Computed values

InCl2Br (C2/m) was studied in HSE06+D3 (remark: without LO-TO splitting), where its highest-frequency Γ mode without LO–TO splitting equals 280 cm^-1.